Calculated properties

formula	system	method	remark	result
perovskite SrTiO$_{3}$/SrHfO$_{3}$ (110) superlattice	1:3 cation-layer sequence, relaxed to zero stress, P21, a$_{pc}$ ≤ b$_{pc}$	PBEsol	the same calculation in r2SCAN+rVV10 missed its lab check; the cell is polar, so this may be a frozen ferroelectric's response; omits the quantum motion that keeps real SrTiO3 non-polar	ω$_{soft}$ (E ∥ a) 190 cm⁻¹; b-axis soft-mode frequency 174 cm⁻¹; ω$_{soft}$ (E ∥ c) 129 cm⁻¹; ratio of the soft-mode dielectric strength to the ionic permittivity along a 0.25; fraction of the b-axis ionic permittivity due to the soft mode 0.10; ratio of the soft-mode dielectric strength to the ionic permittivity along c 0.14
perovskite-type BaZrO$_{3}$ incorporating 1 Y on the Zr sublattice and 1 H in the interstices per 8 formula units	minimum-energy configuration among those sampled, fully optimized, P1 symmetry, a ≤ b ≤ c in pseudocubic notation	PBEsol	the same calculation in r2SCAN+rVV10 missed its lab check; the cell is polar, so this may be a frozen ferroelectric's response	ω$_{soft}$ (E ∥ a) 103 cm⁻¹; b-axis soft-mode frequency 96 cm⁻¹; ω$_{soft}$ (E ∥ c) 128 cm⁻¹; ratio of the soft-mode dielectric strength to the ionic permittivity along a 0.15; fraction of the b-axis ionic permittivity due to the soft mode 0.12; ratio of the soft-mode dielectric strength to the ionic permittivity along c 0.15
B1 MgO with 6 substitutional Be on the Mg sublattice per 16-formula-unit supercell	minimum-energy configuration among those sampled, fully optimized, P1 symmetry, a ≤ b ≤ c in pseudocubic notation	r²SCAN+rVV10	this method missed its lab check; the rock-salt cell is probably only metastable; the rock-salt cell is far from its ideal form	ω$_{soft}$ (E ∥ a) 618 cm⁻¹; ω$_{soft}$ (E ∥ c) 118 cm⁻¹; ratio of the soft-mode dielectric strength to the ionic permittivity along a 0.06; ratio of the soft-mode dielectric strength to the ionic permittivity along c 0.60
perovskite SrTiO$_{3}$/SrZrO$_{3}$ (110) superlattice	1:3 cation-layer sequence, relaxed to zero stress, P21, a$_{pc}$ ≤ b$_{pc}$	LDA	the same calculation in r2SCAN+rVV10 missed its lab check; the cell is polar, so this may be a frozen ferroelectric's response; omits the quantum motion that keeps real SrTiO3 non-polar	ω$_{soft}$ (E ∥ a) 205 cm⁻¹; b-axis soft-mode frequency 146 cm⁻¹; ω$_{soft}$ (E ∥ c) 223 cm⁻¹; ratio of the soft-mode dielectric strength to the ionic permittivity along a 0.30; fraction of the b-axis ionic permittivity due to the soft mode 0.14; ratio of the soft-mode dielectric strength to the ionic permittivity along c 0.10
rock-salt MgO with 1 Zr and 2 Li on Mg sites in a 16-formula-unit supercell	lowest-energy configuration found, zero stress, space group Cm, pseudocubic axes with a ≤ b ≤ c	PBEsol	the same calculation in r2SCAN+rVV10 missed its lab check	ω$_{soft}$ (E ∥ a) 312 cm⁻¹; b-axis soft-mode frequency 308 cm⁻¹; ω$_{soft}$ (E ∥ c) 308 cm⁻¹; ratio of the soft-mode dielectric strength to the ionic permittivity along a 0.10; fraction of the b-axis ionic permittivity due to the soft mode 0.14; ratio of the soft-mode dielectric strength to the ionic permittivity along c 0.15
rocksalt MgO with 2 Al_Mg and 2 N_O per 16 f.u.	lowest arrangement found, stress-free, space group Fmmm, pseudocubic axes a ≤ b ≤ c	r²SCAN+rVV10	this method missed its lab check	ω$_{soft}$ (E ∥ a) 220 cm⁻¹; b-axis soft-mode frequency 220 cm⁻¹; ω$_{soft}$ (E ∥ c) 234 cm⁻¹; ratio of the soft-mode dielectric strength to the ionic permittivity along a 0.20; fraction of the b-axis ionic permittivity due to the soft mode 0.20; ratio of the soft-mode dielectric strength to the ionic permittivity along c 0.12
perovskite BaTiO3 with 4 Na for Ba and 4 Ta for Ti in 8 formula units	one quasi-random cell, stress-free, space group Cc, pseudocubic axes a ≤ b ≤ c	PBEsol	the same calculation in r2SCAN+rVV10 missed its lab check; the cell is polar, so this may be a frozen ferroelectric's response	ω$_{soft}$ (E ∥ a) 60 cm⁻¹; b-axis soft-mode frequency 62 cm⁻¹; ω$_{soft}$ (E ∥ c) 62 cm⁻¹; ratio of the soft-mode dielectric strength to the ionic permittivity along a 0.28; fraction of the b-axis ionic permittivity due to the soft mode 0.16; ratio of the soft-mode dielectric strength to the ionic permittivity along c 0.16
rutile TiO$_{2}$ supercell (16 formula units) with 1 Ga and 1 Sb substituting for Ti atoms	lowest-total-energy arrangement found, relaxed lattice and positions, Fmm2, b ≥ a in ideal rutile axes	PBEsol	the same calculation in r2SCAN+rVV10 missed its lab check; the cell is polar, so this may be a frozen ferroelectric's response; its symmetry isn't settled; undoped rutile TiO2 comes out much too soft	ω$_{soft}$ (E ∥ a) 16 cm⁻¹; b-axis soft-mode frequency 16 cm⁻¹; ω$_{soft}$ (E ∥ c) 32 cm⁻¹; ratio of the soft-mode dielectric strength to the ionic permittivity along a 0.72; fraction of the b-axis ionic permittivity due to the soft mode 0.72; ratio of the soft-mode dielectric strength to the ionic permittivity along c 0.86
anatase TiO$_{2}$/ZrO$_{2}$ (001) superlattice	alternating 2 and 1 cation layers, stress-free, space group C2/c, axes of the ideal anatase cell with a ≤ b	r²SCAN+rVV10	this method missed its lab check	ω$_{soft}$ (E ∥ a) 225 cm⁻¹; b-axis soft-mode frequency 225 cm⁻¹; ω$_{soft}$ (E ∥ c) 162 cm⁻¹; ratio of the soft-mode dielectric strength to the ionic permittivity along a 0.17; fraction of the b-axis ionic permittivity due to the soft mode 0.17; ratio of the soft-mode dielectric strength to the ionic permittivity along c 0.10